With HSE, we obtain for TiMoPbC (space group P63mc) a mean atomic volume of 15.3 Å³ per atom.
Calculations on Cd4HgSe2Te3 (space group R3m) (at 2 GPa) with r²SCAN yield a mean atomic volume of 31.4 Å³ per atom.
With GGA-PBEsol, we obtain for intermetallic LaYCo (space group Immm) a mean atomic volume of 24.6 Å³ per atom.
Calculations on intermetallic Sr2IrPt3Al4 (space group P-4m2) with GGA-PBEsol yield a mean atomic volume of 19.1 Å³ per atom.
With r²SCAN, we obtain for intermetallic VPt7 (space group Fm-3m) a mean atomic volume of 15.2 Å³ per atom.
Calculations on LaCoAs (lanthanum cobalt arsenide) (space group I41md) with HSE (remark: doubtful: a missing or small moment may come from starting with too little spin, or none) yield a mean atomic volume of 20.1 Å³ per atom.
Calculations on intermetallic Co2Pt4AuCu (space group P4mm) ((110) in-plane biaxial strain of +3%) with GGA-PBEsol yield a mean atomic volume of 14.1 Å³ per atom.
Calculations on Co4Fe (space group R-3m) with EAM (force field) yield a mean atomic volume of 11.2 Å³ per atom.
Calculations on Au8Cd3 (space group C2/m) with HSE yield a mean atomic volume of 18.2 Å³ per atom.
Calculations on Cd2Zn4S5Te (space group P3) with PET-OMAD-S (machine-learned potential) yield a mean atomic volume of 22.2 Å³ per atom.
With GFN1-xTB (tight binding), we obtain for Si3GeC4 (space group Amm2) (P = 6 GPa) a mean atomic volume of 11.7 Å³ per atom.
Calculations on V3Se4Te2 (space group P3m1) (spins alternating (11-20) planes) with rev-vdW-DF2 (remark: doubtful: the cells may differ in a second way, such as a distortion that only some of them made, so their differences needn't come from the stated change) yield a mean atomic volume of 21.2 Å³ per atom.